First-principles data

DFT-LDA predicts that ZnCdSi2Ge2O10 (C2) (remark: doubtful: it includes the strain energy of another functional's geometry) has a formation energy referenced to the C2/c phases of CdSiGeO₅ and ZnSiGeO₅ of 30.85 meV/atom.